Within DFT (r2SCAN), Sm2SCl4 in C2/c, No. 15 is found to have an incompressibility of 53 GPa.
Within DFT (r2SCAN), MnTiVSe2S2 in Cm, No. 8 is found to have an incompressibility of 63 GPa.
Within DFT (r2SCAN), CaRuF6 in R-3, No. 148 is found to have an incompressibility of 13 GPa.
Within DFT (r2SCAN), La2CoSn2 in C2/m, No. 12 is found to have an incompressibility of 49 GPa.
Within DFT (r2SCAN), Ti2Ta2Ir in I4/mmm, No. 139 is found to have an incompressibility of 193 GPa.
Within DFT (r2SCAN), CaYAl in P63/mmc, No. 194 is found to have an incompressibility of 45 GPa.
Mg5Ru in C2/m was studied in DFT (r2SCAN), where its incompressibility equals 53 GPa.
Within DFT (r2SCAN), ScHf3Zn8 in P3m1, No. 156 is found to have an incompressibility of 113 GPa.
Within DFT (r2SCAN), BaSrSn2 in Cmcm, No. 63 is found to have an incompressibility of 33 GPa.
Within DFT (r2SCAN), clinopyroxene zinc metasilicate in C2/c, No. 15 is found to have an incompressibility of 87 GPa. In the lab, ZnSiO3 (C2/c) shows a bulk modulus of 75 GPa (clinopyroxene HT-C2/c).
Ni2MnSnO6 in R3 was studied in r²SCAN+U, where its incompressibility equals 207 GPa.
Within DFT (r2SCAN), HfIr2Zn in P4/mmm, No. 123 is found to have an incompressibility of 229 GPa.
Zr3Pd4As4 in Pm, No. 6 was studied in DFT (r2SCAN), where its incompressibility equals 134 GPa.
Within DFT (r2SCAN), YNi2B6 in Immm, No. 71 is found to have an incompressibility of 224 GPa.
InTa3Se6 in P63/mcm, No. 193 was studied in r²SCAN+rVV10, where its incompressibility equals 33 GPa.
Hf3MnFe8 in R3m, No. 160 was studied in DFT (r2SCAN), where its incompressibility equals 154 GPa.
Within DFT (r2SCAN), Ta6CN2 in P-31m is found to have an incompressibility of 296 GPa.
LaScPt2Si2 in P-3m1 was studied in DFT (r2SCAN), where its incompressibility equals 131 GPa.
ZrV2B2 in I4/mmm, No. 139 was studied in DFT (r2SCAN), where its incompressibility equals 217 GPa.
La5Pd2In19 in P4/mmm, No. 123 was studied in DFT (r2SCAN), where its incompressibility equals 60 GPa.
Hf4Fe3Cu in P4/mmm, No. 123 was studied in DFT (r2SCAN), where its incompressibility equals 143 GPa.
Within r²SCAN+U, La2CoGaO6 in R-3, No. 148 is found to have an incompressibility of 195 GPa.
Within DFT (r2SCAN), ZrTiPd2Sn2 in Pm, No. 6 is found to have an incompressibility of 129 GPa.
BaCu(CO3)2 in P-1, No. 2 was studied in DFT (r2SCAN), where its incompressibility equals 40 GPa.
Ti6Co5Pt in Immm, No. 71 was studied in DFT (r2SCAN), where its incompressibility equals 169 GPa.
Within DFT (r2SCAN), Ba3Ga2SnGe in Imm2, No. 44 is found to have an incompressibility of 35 GPa.
Within DFT (r2SCAN), HoCoGe in Pnma, No. 62 is found to have an incompressibility of 86 GPa.
PaHSe2 in R3m, No. 160 was studied in r²SCAN+rVV10, where its incompressibility equals 42 GPa.
MnSb3(PO4)6 in P1, No. 1 was studied in r²SCAN+U, where its incompressibility equals 72 GPa.
Within DFT (r2SCAN), Nb5Ge in Cmmm, No. 65 is found to have an incompressibility of 177 GPa.
C14H11BrO2S in P21, No. 4 was studied in r²SCAN+rVV10, where its incompressibility equals 14 GPa.
Cu4AgZn5 in P4/mmm, No. 123 was studied in DFT (r2SCAN), where its incompressibility equals 128 GPa.